Ag1 Cu1 O4 Y2 [P-6m2], (0001) slab, half a plane of Ag termination above O by r2SCAN → computed gap at face 0.96 eV
Cu2 Mg1 Si1 Te4 [I-42m], V_Te, under the most favorable growth conditions for the defect by r2SCAN+rVV10 with HSE06 band edges (remark: further charges may be stable) → formation energy with Fermi level in mid gap 2.38 eV
magnesium pyrosulfate (MgS2O7) [P-1], O_i by r2SCAN with HSE06 band edges → unpaired electrons (charge +1) 1, unpaired electrons (charge 0) 0.00, unpaired electrons (charge -1) 1, unpaired electrons (charge -2) 0.00
Ba3HfF10 [Cmcm], Nb on Hf's site by r2SCAN with HSE06 band edges → emission width at 300 K (hole capture at charge 0) 0.71 eV